First-principles data

| crystal | symmetry | system | functional | remark | result |
|---|---|---|---|---|---|
| FeAs2 | - | (100) film, about 10 Å thick, with P for the outermost As | PBEsol | - | mean NN distance 2.239 Å; thickness between the outermost atoms 9.434 Å; distance from a substituted site to the nearest host atom in the film 2.091 Å |
| (11-20)-oriented In4GaAs4Sb surface | R3m | 8.6-Å-thick slab | PBEsol | - | mean NN distance 2.588 Å; height difference between the highest and lowest nuclei in the film 7.109 Å; minimum nearest-neighbour distance 2.426 Å |
| (100)-oriented GdNiSi surface | P4/nmm | 10.1-Å-thick slab | PBEsol | - | mean NN distance 2.463 Å; height difference between the highest and lowest nuclei in the film 8.140 Å; minimum nearest-neighbour distance 2.266 Å |
| (010)-oriented CoNi2Al3 surface | Cmmm | 6.1-Å-thick slab | PBE | - | mean NN distance 2.457 Å; height difference between the highest and lowest nuclei in the film 4.186 Å; minimum nearest-neighbour distance 2.418 Å |
| (11-20)-oriented Si2CGe surface | P3m1 | 5.2-Å-thick slab | PBE | - | mean NN distance 2.060 Å; height difference between the highest and lowest nuclei in the film 4.801 Å; minimum nearest-neighbour distance 1.737 Å |
| (11-20)-oriented Li2TaSbO6 surface | R-3 | 10.4-Å-thick slab | PBE | - | mean NN distance 1.938 Å; height difference between the highest and lowest nuclei in the film 9.702 Å; minimum nearest-neighbour distance 1.792 Å |
| RuIr6 | C2/m | (100) surface, 12.7 Å film | PBEsol | - | mean NN distance 2.634 Å; height difference between the highest and lowest nuclei in the film 11.74 Å; minimum nearest-neighbour distance 2.554 Å |
| (010)-oriented Sn2Sb2Se5 surface | Cm | 5.9-Å-thick slab | PBE | - | mean NN distance 2.651 Å; height difference between the highest and lowest nuclei in the film 3.355 Å; minimum nearest-neighbour distance 2.571 Å |
| niobium monocarbide | - | (001)-cut slab, ≈11 Å thick, Nb → Sc substitution at the outermost Nb sites | PBE | - | mean NN distance 2.176 Å; thickness between the outermost atoms 9.044 Å; distance from a substituted site to the nearest host atom in the film 2.244 Å |
| In5P2As2Sb | I-4m2 | (100) surface, 4.3 Å film | LDA | - | mean NN distance 2.532 Å; height difference between the highest and lowest nuclei in the film 4.407 Å; minimum nearest-neighbour distance 2.457 Å |
| wurtzite CdTe | P63mc | (10-10) surface, 16.1 Å film | PBE | - | mean NN distance 2.826 Å; height difference between the highest and lowest nuclei in the film 14.00 Å; minimum nearest-neighbour distance 2.740 Å |
| AgCo3 | Pm-3m | (111) surface, 8.5 Å film | PBE | - | mean NN distance 2.471 Å; height difference between the highest and lowest nuclei in the film 7.007 Å; minimum nearest-neighbour distance 2.415 Å |
| (100)-oriented Ag2CuSn surface | Pmn2_1 | 4.6-Å-thick slab | PBEsol | - | mean NN distance 2.733 Å; height difference between the highest and lowest nuclei in the film 2.450 Å; minimum nearest-neighbour distance 2.710 Å |
| PbSnSe3 | R3m | sheet, 1 layer | rev-vdW-DF2 | - | mean NN distance 2.792 Å; thickness between the outermost atoms 7.255 Å; a 3.993 Å |
| (10-10)-oriented wurtzite indium(III) phosphide surface | - | 3.6-Å-thick slab | LDA | - | mean NN distance 2.457 Å; height difference between the highest and lowest nuclei in the film 1.800 Å; minimum nearest-neighbour distance 2.457 Å |
| (001)-oriented FePdSi2 surface | P2_1 | 4.7-Å-thick slab | PBE | doubtful | mean NN distance 2.354 Å; height difference between the highest and lowest nuclei in the film 3.083 Å; minimum nearest-neighbour distance 2.311 Å |
| NbWSi4 | - | (100) film, about 8 Å thick ({001} on the underlying tetragonal axes), with As for the outermost Si | PBEsol | - | mean NN distance 2.629 Å; thickness between the outermost atoms 6.834 Å; distance from a substituted site to the nearest host atom in the film 2.651 Å |
| (11-20)-oriented ordered Ta0.5Nb0.5N surface | P-6m2 | 5.9-Å-thick slab | PBEsol | - | mean NN distance 2.098 Å; height difference between the highest and lowest nuclei in the film 4.206 Å; minimum nearest-neighbour distance 2.032 Å |
| WMo2S6 | Cm | atomically thin sheet, number of layers: 2 | PBE+D3(BJ) | - | mean NN distance 2.401 Å; thickness between the outermost atoms 9.179 Å; mean layer spacing 6.039 Å |
| LaAu2Si2 | I4/mmm | (100) surface, 6.6 Å film | PBE | - | mean NN distance 2.634 Å; height difference between the highest and lowest nuclei in the film 4.637 Å; minimum nearest-neighbour distance 2.406 Å |
| (100)-oriented ordered W0.6Mo0.4 surface | C2/m | 13.0-Å-thick slab | PBE | - | mean NN distance 2.647 Å; height difference between the highest and lowest nuclei in the film 11.31 Å; minimum nearest-neighbour distance 2.560 Å |
| (100)-oriented ordered AlP0.4As0.6 surface | I-4m2 | 7.9-Å-thick slab | r2SCAN | - | mean NN distance 2.374 Å; height difference between the highest and lowest nuclei in the film 6.680 Å; minimum nearest-neighbour distance 2.330 Å |
| (11-20)-oriented SrLa surface | P-6m2 | 7.7-Å-thick slab | PBEsol | - | mean NN distance 3.552 Å; height difference between the highest and lowest nuclei in the film 6.365 Å; minimum nearest-neighbour distance 3.271 Å |
| tantalum(IV) sulfide | R-3m | atomically thin sheet, number of layers: 3 | PBE+D3(BJ) | - | mean NN distance 2.467 Å; thickness between the outermost atoms 14.99 Å; mean layer spacing 5.950 Å |